Computed values

At the r2SCAN+rVV10 level, a free-standing 4-cation-layer film of hexagonal P-3m1 La2O3 with (10-10) faces (orientation referred to a 3.9 Å × 3.9 Å × 6.1 Å cell, 2×1 periodic cell, after adsorption of 2 H2O per 48 Å² on each face) (remark: not checked against measurements) shows a diagonal component of the surface stress tensor along the 7.86 Å cell edge (tension positive) of 1.81 N/m, a transverse surface stress (90° to the 7.86 Å cell axis, tensile > 0) of -0.25 N/m and a magnitude of the surface shear stress along the 7.86 Å cell edge of 0.06 N/m.